Calculated properties

compound	symmetry	case	method	remark	result
reaction Rh(Me-amd)(CO)2* + O* → Rh(CH3NC(CH3)NCH2)(CO)2* + OH* on Rh(111)	-	Me-amd: N,N'-dimethylacetamidinate	harmonic transition-state theory on optB88-vdW//rev-vdW-DF2	the same calculation in rev-vdW-DF2 missed its lab check on barriers; a bond is so stretched that an adsorbate may be little more than its pieces; a ligand is bound by another atom than usual	log10 of the site-normalized backward rate constant in s⁻¹ at unit coverages, 300 °C 3.4
F atom loss from gaseous WOF₄(AsH₃) to form WOF₃(AsH₃)	-	-	B2GP-PLYP-D3(BJ)//ωB97X-D3(BJ)	not checked against measurements	dissociation energy at 0 K 5.16 eV
gaseous HCOCl⁺	-	doublet, cation of: formyl chloride	ωB97X-D3(BJ)	-	zero-point vibrational energy 0.478 eV
H:Si(100)-(2×1) with one Si–H bond per dimer atom	-	ordered monolayer of the alkyne C14H26 (Si-H* + R-C≡CH → Si-CH=CHR*, R = dodecyl), 3.38 molecules per nm², 2 per cell	BEEF-vdW on rev-vdW-DF2 geometries	not checked against measurements	energy change per molecule on reaction of the gas with the uncoated surface (negative if energy is released) -2.44 eV
amorphous SiO₂ surface with an OH density of 4.1 nm⁻²	-	tricarbonyl(2,3-dimethylbutadiene)ruthenium adsorbed on a full inhibitor layer of acetic acid (bound by AcOH + OH* → C2H3O2* + H2O; 3.4 per nm²), less one molecule per cell,, 1.45 nm² cell	transition-state theory on ωB97M-V//r²SCAN+rVV10	not checked against measurements; one patch of a glass that a learned potential made; the slab has a lower form; with estimated vibrations	Arrhenius activation energy of molecular desorption at 250 °C 0.66 eV; common logarithm of k_des in s⁻¹ for the molecularly adsorbed species leaving intact at 150 °C 10.5; common logarithm of k_des in s⁻¹ for the molecularly adsorbed species leaving intact at 250 °C 12.0; common logarithm of k_des in s⁻¹ for the molecularly adsorbed species leaving intact at 350 °C 13.1
Si₄O₅N₂ on (001) silicon	-	O atom (bonded to 2 Si at 1.63 to 1.64 Å with an angle of 147°; 2.7 Å from the defect's centre; 2.7 Å into the amorphous Si4O5N2 from the interface) at a Si dangling bond (backed by three Si, a model of the Pb1 centre) with added OH (charge 0; 0.1 Å into the amorphous Si4O5N2 from the interface) in a stack	PBEsol ΔSCF on HSE06 geometries	atoms' shifts narrowly missed their lab check; one small model of the interface	defect-induced shift in the O 1s binding energy of the same atom 0.38 eV; contribution of initial-state effects to the oxygen 1s XPS shift compared with the same atom without the defect 0.44 eV; O 1s chemical shift due to final-state effects, relative to the same atom in the defect-free system -0.06 eV
the gas-phase reaction Hf(CH3O)3Cp + Si(O)(OSiH3)2 → Hf(OSi(OSiH3)2(cyclo[CHCHCHCHCH]))(CH3O)3	-	second reactant: a molecular model of a silanone, which is an Si=O; surface modeled: silica	r²SCAN-D4//ωB97X-D3(BJ)	not checked against measurements	ΔH of reaction at 298 K -245.9 kJ/mol
Ru/Rh(2 ML)/Ir(111) (single adatom, pseudomorphic film)	-	-	PBEsol	not checked against measurements; functionals disagree on its spin; the added element's arrangement is assumed	lowest-barrier direction's hop activation energy 0.391 eV
surface reaction SiH₄(ad) → SiH₃(ad) + H(ad) on the Si termination of C54-TiSi₂(111) in the presence of 17.6 preadsorbed Ti atoms per nm²	-	1.36 nm² cell	r²SCAN+rVV10//rev-vdW-DF2	the same calculation in rev-vdW-DF2 missed its lab check on clean surfaces' barriers; the program warned about an electronic state; the saddle is mainly another motion than the bond's breaking; the clean surface's value is doubtful; it binds differently on the clean surface	transition-state destabilization relative to the clean surface, both energies referenced to the gas (positive = less stable) -0.10 eV
the gas-phase ion-pair formation e⁻ + AsH → As⁺ + H⁻ + e⁻	-	-	ωB97M-V//ωB97X-D3(BJ)	not checked against measurements; an atom's spin-orbit lowering may be too small	0 K thermochemical limit for the reaction 11.63 eV
Hf₂Si₂O₅N₂ glass	-	reaction Hf-N + NH3 → Hf-NH2 + H-N of one molecule with one Hf-N bond, at one 2.38 Å bond picked as typical, with the attacked Hf bonded to 4 O and 2 N, and the leaving N to 2 Si and 2 Hf at angles of 94°, 96° and 141° to the bond	r²SCAN+rVV10	barely checked against measurements; a learned potential made the glass; other bonds change too; probably about 0.2 eV too low, to judge by coupled cluster on molecules; the search is unsure in glasses with a metal; the highest of 2 saddles	E(TS) − E(free molecule) − E(empty glass) 1.85 eV; E_act with respect to the molecule's most favorable state next to the bond 1.87 eV
reaction cyclo[C(CHC)CHCHCHCH]* → CHCHCHC(CH)CHC* on Ru(0001) precovered with 2.0 CN per nm²	-	1.02 nm² cell	harmonic transition-state theory on rev-vdW-DF2	this method missed its lab check on clean surfaces' barriers	log10(k_f/s⁻¹) at 200 °C 2.9; log10(k_f/s⁻¹) at 300 °C 4.6; log10(k_f/s⁻¹) at 400 °C 5.9; log10 k_r (s⁻¹) for the reverse reaction at 300 °C 8.1
LaF₃ (bulk)	P-3c1	etch reaction LaF3(s) + DME(g) → LaF3(DME)(g) (DME = 1,2-dimethoxyethane)	r²SCAN+rVV10	-	ΔE_rxn per atom removed (overall reaction) 3.06 eV
wurtzite CoO(0001) with 5.7 bridging OH per nm² (a model of cobalt's native oxide)	-	full inhibitor layer of butylphosphonic acid (bound by BuPO3H2 → PC4H10O3* + H*), 1.40 nm² cell, 2.8 molecules per nm²	HSE06-D3(BJ)//r²SCAN+rVV10	r2SCAN+rVV10 missed its lab check on layers' densities and losses; some protons have moved; the layer with a gap isn't in its best packing	reaction energy for re-adsorption of the most weakly bound molecule -2.75 eV
B-Nb2O5	C2/c	F on O's site, on the 8f site with 2 Nb neighbours at a mean 1.94 Å	r²SCAN with HSE06 band edges + a polaron self-interaction correction	the host's gap is unsure; this method missed its lab check	ε(+1/0) − E_v 3.60 eV; E_c − ε(+1/0) 0.46 eV
ilmenite-type SrZrO3	-	stress-free, space group R-3	HSE06 on r²SCAN+rVV10 geometries	not checked against measurements; the ilmenite-type cell's phonons weren't tested	calculated E_g 6.4 eV